DFT results

F at the coincidence boundary between Cu (111) and 3C-SiC (-1-1-1) terminated by C (0.72 nm² of interface per solute atom, surface cell ratio 13:9, relative rotation 13.9°, residual SiC strain -1.4% / -1.4%) was studied in RPBE (remark: not checked against measurements; an idealized interface, with no sites tried inside the SiC), where its segregation energy from a substitutional site in bulk Cu (negative if bound) (most stable site) equals -0.54 eV.